* TiAlN2 (space group I41/amd), Cl trapped at a vacancy of Ti: RPBE on rescaled r2SCAN geometries (remark: not checked against measurements; the small cell strains the interstitial, raising its energy; the lone vacancy reconstructs, with one Al atom moved from its own site to a site of Ti) log10 of the vacancy-to-host-atom ratio at which half of the chlorine is trapped at 100 °C -18.8, log10 of the vacancy-to-host-atom ratio at which half of the chlorine is trapped at 400 °C -10.2, log10 of the vacancy-to-host-atom ratio at which half of the chlorine is trapped at 800 °C -6.2
* RuTi (space group Pm-3m), Cl trapped at a vacancy of Ru: PBEsol on rescaled r2SCAN geometries (remark: not checked against measurements) log10 of the vacancy-to-host-atom ratio at which half of the chlorine is trapped at 100 °C -63.5, log10 of the vacancy-to-host-atom ratio at which half of the chlorine is trapped at 400 °C -35.6, log10 of the vacancy-to-host-atom ratio at which half of the chlorine is trapped at 800 °C -22.7
* Hf (space group P63/mmc), Cl trapped at a vacancy: DFT-r2SCAN (remark: not checked against measurements) log10 of the vacancy-to-host-atom ratio at which half of the chlorine is trapped at 100 °C -16.4, log10 of the vacancy-to-host-atom ratio at which half of the chlorine is trapped at 400 °C -9.6, log10 of the vacancy-to-host-atom ratio at which half of the chlorine is trapped at 800 °C -6.5
* tungsten carbide (space group P-6m2), Cl trapped at a vacancy of C: RPBE on rescaled r2SCAN geometries (remark: not checked against measurements; the small cell strains the interstitial, raising its energy) log10 of the vacancy-to-host-atom ratio at which half of the chlorine is trapped at 100 °C -98.4, log10 of the vacancy-to-host-atom ratio at which half of the chlorine is trapped at 400 °C -54.3, log10 of the vacancy-to-host-atom ratio at which half of the chlorine is trapped at 800 °C -33.8
* palladium silicide (space group P-62m), Cl trapped at a vacancy of Si, minimum-energy site among the crystallographically distinct Si positions: PBEsol on rescaled r2SCAN geometries (remark: not checked against measurements) log10 of the vacancy-to-host-atom ratio at which half of the chlorine is trapped at 100 °C -38.3, log10 of the vacancy-to-host-atom ratio at which half of the chlorine is trapped at 400 °C -21.5, log10 of the vacancy-to-host-atom ratio at which half of the chlorine is trapped at 800 °C -13.7